First-principles data

trigonal Zn2CdO3 (space group P3m1), neutral missing cadmium atom (VCd), 24-atom supercell / DFT (LDA) (remark: doubtful: the moment doesn't fit the electron count, so bands are partly filled on this k-mesh) / total spin moment m_s of the cell 1.333 Bohr magnetons / highest spin magnetic moment among all atomic sites 0.325 Bohr magnetons
tetragonal Nb2ScLaO8 (space group I-4), neutral missing niobium atom (VNb) (site 1 of 2), 24-atom supercell / DFT-PBEsol / total spin moment m_s of the cell 5 Bohr magnetons / highest spin magnetic moment among all atomic sites 0.820 Bohr magnetons
WS2, neutral W-on-S antisite in a sheet, 36-atom cell / DFT-PBE / total spin moment m_s of the cell 2 Bohr magnetons / highest spin magnetic moment among all atomic sites 1.226 Bohr magnetons
Li4TiO4 (space group Cmcm), Sb substituting for Ti, 1 in 4 / DFT-PBE / total spin moment m_s of the cell 1 Bohr magnetons / highest spin magnetic moment among all atomic sites 0.201 Bohr magnetons
Mg3ZnO4 (space group Cmmm), Au substituting for Zn, 1 in 4 / PBE+D3(BJ) / total spin moment m_s of the cell 1 Bohr magnetons / highest spin magnetic moment among all atomic sites 0.481 Bohr magnetons
monoclinic GeSiO4 (space group C2), nitrogen atom occupying an oxygen lattice site (NO) (site 2 of 5), 12.5% N substitution / PBE+D3(BJ) / total spin moment m_s of the cell 1 Bohr magnetons / highest spin magnetic moment among all atomic sites 0.529 Bohr magnetons
orthorhombic CuAgS (space group Cmcm), nickel atom occupying a copper lattice site (NiCu), 1 out of 8 / DFT-PBE (remark: doubtful) / total spin moment m_s of the cell 0.311 Bohr magnetons / highest spin magnetic moment among all atomic sites 0.173 Bohr magnetons
rhombohedral Al3Ga4As7 (space group R3m), neutral missing arsenic atom (VAs) (site 6 of 7), 56-atom supercell / DFT-PBEsol (remark: doubtful: the moment doesn't fit the electron count, so bands are partly filled on this k-mesh) / total spin moment m_s of the cell 0.778 Bohr magnetons / highest spin magnetic moment among all atomic sites 0.053 Bohr magnetons
orthorhombic AlLiBr4 (space group Cmmm), neutral lithium on the aluminum site (LiAl), 48-atom supercell / revPBE (remark: doubtful: the moment doesn't fit the electron count, so bands are partly filled on this k-mesh) / total spin moment m_s of the cell 1.177 Bohr magnetons / highest spin magnetic moment among all atomic sites 0.099 Bohr magnetons
tetragonal WNiSr2O6, vanadium atom occupying a tungsten lattice site, 1 out of 4 / mBJ / total spin moment m_s of the cell 7 Bohr magnetons / highest spin magnetic moment among all atomic sites 1.670 Bohr magnetons
monoclinic Ti3SrBa2O9 (space group Pm), neutral missing oxygen atom (VO) (site 1 of 9), 30-atom supercell / DFT-PBEsol (remark: doubtful) / total spin moment m_s of the cell 0.000 Bohr magnetons
cubic GaAl3N4 (space group Pm-3m), oxygen atom occupying a nitrogen lattice site (ON) (next to 6 Al), 1 out of 16 / DFT-HSE06 (remark: doubtful) / total spin moment m_s of the cell 0.000 Bohr magnetons / highest spin magnetic moment among all atomic sites 0.000 Bohr magnetons
MgCd2S3 (space group P63mc), In substituting for Cd (site 2 of 2), 1 in 12 / DFT-PBE (remark: doubtful: the moment doesn't fit the electron count, so bands are partly filled on this k-mesh) / total spin moment m_s of the cell 0.778 Bohr magnetons / highest spin magnetic moment among all atomic sites 0.140 Bohr magnetons
trigonal Mo4SSeTe6 (space group P3m1), neutral missing molybdenum atom (VMo) (site 2 of 4), 36-atom supercell / DFT (LDA) / total spin moment m_s of the cell 0.000 Bohr magnetons / highest spin magnetic moment among all atomic sites 0.000 Bohr magnetons
rock-salt YN (space group Fm-3m), zirconium atom occupying an yttrium lattice site (ZrY), 25% Zr substitution / TPSS (remark: doubtful) / total spin moment m_s of the cell 0.184 Bohr magnetons / highest spin magnetic moment among all atomic sites 0.050 Bohr magnetons
ZrSnSe4 (space group P-3m1), Ga substituting for Sn, 1 in 4 / PBE0 (remark: doubtful) / total spin moment m_s of the cell 0.499 Bohr magnetons / highest spin magnetic moment among all atomic sites 0.063 Bohr magnetons